crystal & space group & system & theory & remark & result \\
\hline
HfZrO$_{4}$ & Pc & Sr$_\text{Hf}$–N$_\text{O}$ pair, -1 charge state, polar o-phase, Hf and Zr ordered on alternate (001) planes, O site with O–Hf = 2.12–2.24 Å (×2) and O–Zr = 2.15–2.26 Å (×2) & r²SCAN & such values missed their lab check & initial-state shift in O 1s core-electron binding energy (ΔCEBE) from its perfect-crystal value, for a single atom 2.3 Å from the defect center -0.28 eV; initial-state shift in O 1s core-electron binding energy (ΔCEBE) from its perfect-crystal value, for a single atom 2.4 Å from the defect center -0.51 eV; initial-state O 1s core-level binding-energy shift relative to the perfect crystal (single atom 2.7 Å from the defect center, lower value of the 2 inequivalent sites at that distance) -0.51 eV; O 1s BE shift vs. defect-free bulk in the initial-state approximation (single atom 2.7 Å from the defect centre, higher-valued of 2 environments at this distance) 1.97 eV; initial-state shift in O 1s core-electron binding energy (ΔCEBE) from its perfect-crystal value, for a single atom 2.8 Å from the defect center 0.07 eV; initial-state O 1s core-level binding-energy shift relative to the perfect crystal (single atom 3.0 Å from the defect center, lower value of the 2 inequivalent sites at that distance) -0.61 eV \\
m-ZrO$_{2}$ & - & H$_\text{i}$–Hf$_\text{Zr}$ pair, charge state +1 & r²SCAN & such values missed their lab check & initial-state shift in O 1s core-electron binding energy (ΔCEBE) from its perfect-crystal value, for a single atom 1.2 Å from the defect center 1.64 eV; initial-state shift in O 1s core-electron binding energy (ΔCEBE) from its perfect-crystal value, for a single atom 1.6 Å from the defect center 0.24 eV; initial-state shift in O 1s core-electron binding energy (ΔCEBE) from its perfect-crystal value, for a single atom 2.2 Å from the defect center 0.15 eV; initial-state shift in O 1s core-electron binding energy (ΔCEBE) from its perfect-crystal value, for a single atom 2.5 Å from the defect center 0.19 eV; initial-state shift in O 1s core-electron binding energy (ΔCEBE) from its perfect-crystal value, for a single atom 2.8 Å from the defect center 0.26 eV; initial-state shift in O 1s core-electron binding energy (ΔCEBE) from its perfect-crystal value, for a single atom 2.9 Å from the defect center 0.23 eV \\
m-HfO$_{2}$ & - & Os$_\text{Hf}$, charge state -2 & r²SCAN & such values missed their lab check & initial-state shift in O 1s core-electron binding energy (ΔCEBE) from its perfect-crystal value, for a single atom 2.9 Å from the defect center -1.05 eV; initial-state shift in O 1s core-electron binding energy (ΔCEBE) from its perfect-crystal value, for a single atom 3.4 Å from the defect center -0.33 eV; initial-state shift in O 1s core-electron binding energy (ΔCEBE) from its perfect-crystal value, for a single atom 3.6 Å from the defect center -0.36 eV; initial-state shift in O 1s core-electron binding energy (ΔCEBE) from its perfect-crystal value, for a single atom 4.3 Å from the defect center -0.52 eV \\